Calculated properties

compound	system	functional	remark	result	experiment
AuGa$_{2}$–InAlAs$_{2}$(110) interface	-	r2SCAN with HSE06 band edges	this method failed a lab check: a barrier's change between two contacts on one III–V crystal; this method failed a lab check: a barrier's change between two nitrides or other such compounds on Si or Ge	Φ$_{Bn}$ 0.66 eV; Φ$_{Bp}$ 0.70 eV	-
Lu$_{5}$Si$_{3}$–Si(001) interface, with interfacial Ca	-	r2SCAN with HSE06 band edges	this method failed its lab check	Φ$_{Bn}$ 0.19 eV; Φ$_{Bp}$ 0.93 eV	-
tetragonal Zr$_{9}$S$_{2}$(110)/α-CaF$_{2}$(110) interface	-	r2SCAN+rVV10 with HSE06 band edges	this method failed a lab check: a barrier's change between two metals on one substrate	Φ$_{Bn}$ 2.10 eV; Φ$_{Bp}$ 7.39 eV	-
HfZn$_{2}$–α-Ga$_{2}$O$_{3}$(11-20) interface	-	r2SCAN with HSE06 band edges	this method failed its lab check	Φ$_{Bn}$ 0.16 eV; Φ$_{Bp}$ 4.46 eV	-
Ir(001)/LaAlO$_{3}$(11−20) interface	-	r2SCAN+rVV10 with HSE06 band edges	-	Φ$_{Bn}$ 2.01 eV	-
rock-salt NbN(100)/rhombohedral CaCO$_{3}$(21-34) interface	-	r2SCAN+rVV10 with HSE06 band edges	this method failed a lab check: a barrier's change between two metals on one substrate	Φ$_{Bn}$ 2.01 eV; Φ$_{Bp}$ 5.12 eV	-
body-centered cubic Mo(111)/trigonal CaMg$_{2}$Sb$_{2}$(0001) interface	-	r2SCAN+rVV10 with HSE06 band edges	this method failed a lab check: a barrier's change between two metals on one substrate	Φ$_{Bn}$ 0.19 eV; Φ$_{Bp}$ 0.99 eV	-
single-layer arsenene contacted by Pd(110)	-	r2SCAN+rVV10 with HSE06 band edges	the sheet didn't stay whole; this method failed a lab check: a barrier's change between two contacts, against spectra	Φ$_{Bn}$ 0.947 eV; Φ$_{Bp}$ 1.157 eV	-
rhombohedral Sb(01-15)/cubic RuS$_{2}$(100) interface	-	r2SCAN+rVV10 with HSE06 band edges	this method failed a lab check: a barrier's change between two metals on one substrate	Φ$_{Bn}$ 0.40 eV; Φ$_{Bp}$ 1.34 eV	-
face-centered cubic Au(100)/cubic BP(100) interface	-	r2SCAN+rVV10 with HSE06 band edges	this method failed a lab check: a barrier's change between two metals on one substrate	Φ$_{Bn}$ 1.16 eV; Φ$_{Bp}$ 0.79 eV	Au on BP: Schottky barrier for holes 0.87 eV (300 K)
Ga impurity on the Si site at the interface between C54-phase TiSi$_{2}$(010) and Si(001)	1.35×10¹⁴ atoms/cm²	HSE06	an idealized interface; the same calculation in r2SCAN failed its lab check	electron Schottky barrier height 0.42 eV; Schottky barrier height to p-type material, φ$_{Bp}$ 0.73 eV	-
NiSi on Si(111), with segregated Ga	-	r2SCAN with HSE06 band edges	this method failed its lab check	Φ$_{Bn}$ 0.61 eV; Φ$_{Bp}$ 0.51 eV	-
Fe(110)/anatase-type TiO$_{2}$(101) interface	-	r2SCAN+rVV10 with HSE06 band edges	-	Φ$_{Bn}$ 0.14 eV	-
V$_{2}$Ga$_{5}$–SiGe(001) interface	-	r2SCAN with HSE06 band edges	this method failed its lab check	Φ$_{Bn}$ 0.76 eV; Φ$_{Bp}$ 0.27 eV	-
P6/mmm SrAg5(0001) on P4bm Ba2TiSi2O8(100)	-	r2SCAN+rVV10 with HSE06 band edges	this method failed a lab check: a barrier's change between two metals on one substrate	Φ$_{Bn}$ 0.96 eV; Φ$_{Bp}$ 4.90 eV	-
V(110) on TiO2(110) (rutile structure)	-	r2SCAN+rVV10 with HSE06 band edges	-	Φ$_{Bn}$ 0.34 eV	-